First-principles data

Formula	Symmetry	System	Functional	Remark	Volume [Å³ per atom]
Hf2NiGa3	R-3m	-	rMS-RPBEl	-	15.8
Ag2SbS3	Imm2	-	HSEsol	doubtful: it relaxed to a cell whose proportions differ from the given one's by over 8%	23.6
AlGa2P3	P63mc, #186	-	PBEsol	-	20.2
Al2In3P2As3	R3m, #160	-	MACE-MPA-0 (machine-learned potential)	-	25.7
Ti6SeO5	P-62m	+2% biaxial strain in the (10-10) plane	CHGNet 0.3.0 (machine-learned potential)	-	11.2
Au5Mg	P-62m, #189	-	r2SCAN	-	17.4
AlCoPtTa	P4mm, #99	-	r2SCAN	-	13.8
OsCs2O2F4	C2/m, #12	ε_[001] = +1.2%, uniaxial	r2SCAN	-	18.9
Hf2Ag	I4/mmm	-	HISS	-	20.8
AgRh2Y3	P4/mmm, #123	-	r2SCAN	-	21.3
Ba4Te3S	Pm-3m, #221	-	r2SCAN	-	41.6
InAl3	C2/m	-	PET-MAD-S 1.6 (machine-learned potential)	-	18.3